According to transition-state theory on rev-vdW-DF2//r2SCAN+rVV10, the reaction SiH(NMe2)3 → SiH(NMe2)2* + NMe2* (SiH(NMe2)3 = tris(dimethylamino)silane) at a full inhibitor layer of butanethiol (bound by BuSH → C4H9S* + ½ H2; 6.1 per nm²), less one molecule per cell, on bare (110) face of tungsten (supercell area 1.48 nm², p_gas = 10 Pa) (remark: not checked against measurements; from a constrained structure, not a true saddle; the inhibitors move aside, over an unknown barrier; the reference layer relaxed to a lower form; with estimated vibrations) has a log10 k_fwd (k_fwd in s⁻¹, adsorbed reactant) at 250 °C of -35.5. According to transition-state theory on rev-vdW-DF2//r2SCAN+rVV10, (cyclopentadienyl)tris(dimethylamido)hafnium adsorbed on a full inhibitor layer of trimethoxy(phenyl)silane (bound by SiPh(OMe)3 + H* → SiC8H11O2* + CH4O; 2.5 per nm²) on amorphous HfO₂ with 6.7×10¹⁴ OH/cm² (supercell area 1.19 nm², p_gas = 10 Pa) (remark: not checked against measurements; one patch of a glass that a learned potential made; with estimated vibrations) has a log10(equilibrium coverage) of the molecularly adsorbed species at 250 °C, as a fraction of sites and with reactions neglected of -9.2. At the rev-vdW-DF2//r2SCAN+rVV10 level, Mo(CO)6 adsorbed on a full inhibitor layer of 1,3-dimethylimidazol-2-ylidene (bound by IMe → C5H7N2* + ½ H2; 3.4 per nm²) on bare TiN(100) (1.78 nm² cell) (remark: not checked against measurements; its electronic state is in doubt; the adsorbed precursor is ionized, so this holds only at about one per cell) shows a molecular adsorption energy, E(surface + molecule) − E(surface) − E(molecule) of -0.72 eV. At the transition-state theory on HSE06-D3(BJ)//r2SCAN+rVV10 level, the reaction Si-H* + Ru(tmm)(CO)3 → Si-Ru(CO)3(tmm·H)* (Ru(tmm)(CO)3 = tricarbonyl(trimethylenemethane)ruthenium) on 4H-SiC(0001), with one H on each top Si atom (0.98 nm² cell, gas at 10 Pa) (remark: r2SCAN+rVV10 missed its lab check on sticking probabilities; on the hexagonally stacked one of this polytype's two terraces; the product can fall back, so it assumes a further step that takes 1 s; with estimated vibrations) shows a lg(r_net / s⁻¹) per site, competing pathways excluded, T = 150 °C of -18.7, a lg(r_net / s⁻¹) per site, competing pathways excluded, T = 250 °C of -15.2, a lg(r_net / s⁻¹) per site, competing pathways excluded, T = 350 °C of -12.8 and a lg(r_net / s⁻¹) per site, competing pathways excluded, T = 450 °C of -11.9. According to rev-vdW-DF2//r2SCAN+rVV10, the reaction [C2H5S2]* + Ru(tmm)(CO)3 → [C2H5S2]Ru(tmm)(CO)2* + CO (Ru(tmm)(CO)3 = tricarbonyl(trimethylenemethane)ruthenium) at a full inhibitor layer of 1,2-ethanedithiol (bound by ethanedithiol → C2H5S2* + ½ H2; 3.2 per nm²) on bare (0001) face of ruthenium (supercell area of 1.57 nm²) (remark: not checked against measurements; the top may be a constrained point on the way into the layer) has a transition-state energy referenced to the reactants at infinite separation of 0.98 eV. According to rev-vdW-DF2//r2SCAN+rVV10, H2O adsorbed on a full inhibitor layer of 1,3-dimethylimidazol-2-ylidene (bound by IMe → C5H7N2* + ½ H2; 3.4 per nm²) on bare (111) face of copper (supercell area of 1.48 nm²) (remark: r2SCAN+rVV10 missed its lab check on layers' densities and losses) has a molecular adsorption energy, E(surface + molecule) − E(surface) − E(molecule) of -0.42 eV. According to transition-state theory on r2SCAN+rVV10, HfCl4 adsorbed on a full inhibitor layer of benzoic acid (bound by PhCOOH + OH* → C7H5O2* + H2O; 3.4 per nm²) on amorphous SiO₂ with 4.1×10¹⁴ OH/cm² (supercell area of 1.45 nm²) (remark: not checked against measurements; one patch of a glass that a learned potential made; the slab has a lower form; with estimated vibrations) has an Arrhenius desorption activation energy of the intact molecule at 250 °C of 1.02 eV, a lg(A/s⁻¹) for desorption of the undissociated molecule, T = 250 °C of 18.0, a log10 k_des (k_des in s⁻¹) for desorption of the intact molecule at 150 °C of 5.8, a log10 k_des (k_des in s⁻¹) for desorption of the intact molecule at 250 °C of 8.1 and a log10 k_des (k_des in s⁻¹) for desorption of the intact molecule at 350 °C of 9.7. At the transition-state theory on optB88-vdW//r2SCAN+rVV10 level, the reaction MoO2Br* + H2 → MoHO2* + HBr on AlN(0001) with 0.75 ML NH₂ and 0.25 ML NH₃ on the surface Al atoms, after the reaction N-H* + MoO₂Br₂ → N-MoO₂Br* + HBr (supercell area 1.00 nm², p_gas = 10 Pa) (remark: not checked against measurements; an unconfirmed saddle; the polar slab has an unscreened field; the precursor's own reaction is doubtful; with estimated vibrations) shows an Arrhenius activation energy at 250 °C, relative to the adsorbed state of 1.59 eV, a log10 k_fwd (k_fwd in s⁻¹, adsorbed reactant) at 250 °C of -3.7 and a log10 of the probability of reaction per gas-surface collision at 250 °C of -16.2. At the transition-state theory on rev-vdW-DF2//r2SCAN+rVV10 level, the reaction Ru(tmm)(CO)3 → Ru(tmm)(CO)2* + CO (Ru(tmm)(CO)3 = tricarbonyl(trimethylenemethane)ruthenium) at a full inhibitor layer of 3-hexyne (bound by hexyne + H* → C6H11*; 2.7 per nm²), less one molecule per cell, on amorphous WO₃ with 4.1 × 10¹⁴ OH/cm² (model of W native oxide) (supercell area 1.46 nm², p_gas = 10 Pa) (remark: not checked against measurements; from a constrained structure, not a true saddle; one patch of a glass that a learned potential made; with estimated vibrations) shows a lg(r_net / s⁻¹) per site, competing pathways excluded, T = 150 °C of -19.1, a lg(r_net / s⁻¹) per site, competing pathways excluded, T = 250 °C of -15.6 and a lg(r_net / s⁻¹) per site, competing pathways excluded, T = 350 °C of -13.2. At the rev-vdW-DF2//r2SCAN+rVV10 level, the reaction C3H9OSi* + H2O → C3H10OSi + OH* at a full inhibitor layer of (dimethylamino)trimethylsilane (bound by SiMe3(NMe2) + H* → SiC3H9* + C2H7N; 2.8 per nm²) on native cobalt oxide, modelled as wurtzite CoO(0001) with 5.7 bridging OH/nm² (supercell area of 1.40 nm²) (remark: r2SCAN+rVV10 missed its lab check on layers' densities and losses; a higher saddle may lie on the way; the saddle may be that of another motion; the top comes before the co-reactant splits; this method nearly closes the oxide's gap) shows a transition-state energy referenced to the reactants at infinite separation of 0.29 eV. At the rev-vdW-DF2//r2SCAN+rVV10 level, the reaction O-[C8H11O2Si]* + MoCl5 → O-MoCl4* + [C8H11O2Si]Cl at a full inhibitor layer of trimethoxy(phenyl)silane (bound by SiPh(OMe)3 + H* → SiC8H11O2* + CH4O; 1.8 per nm²) on amorphous Al₂O₃ with 7.2×10¹⁴ OH/cm² (supercell area of 1.11 nm²) (remark: not checked against measurements; a product has no bond to the surface, and might desorb; one patch of a glass that a learned potential made; the slab has a lower form) shows an E(adsorbed products) − E(separated reactants) of -0.94 eV. According to transition-state theory on optB88-vdW//r2SCAN+rVV10, tetrakis(dimethylamido)hafnium adsorbed on a full inhibitor layer of butanal (bound by butanal → C4H7O* + ½ H2; 6.1 per nm²), less one molecule per cell, on bare (0001) face of cobalt (supercell area of 1.47 nm²) (remark: not checked against measurements; the reference layer relaxed to a lower form; with estimated vibrations) has a log10 k_des (k_des in s⁻¹) for desorption of the intact molecule at 150 °C of 10.3, a log10 k_des (k_des in s⁻¹) for desorption of the intact molecule at 250 °C of 12.0 and a log10 k_des (k_des in s⁻¹) for desorption of the intact molecule at 350 °C of 13.1.